formula, symmetry, system, method, remark, surface energy [J/m²]
(010) Ru₂Si surface, Pnma, 6.0 Å film, BEEF-vdW, doubtful: it includes the strain energy of another functional's geometry, 2.27
(110) ordered SnS₀.₅SeTe₀.₅ surface, Imm2, 5.4 Å film, DFT-PBEsol, -, 0.27
(110) MnAlSi surface, I4mm, 8.5 Å film, DFT-PBEsol, -, 2.05
(010) RbSnCl₃ surface, Amm2, 11.4 Å film, DFT-HSE06, doubtful: it includes the strain energy of another functional's geometry, -0.03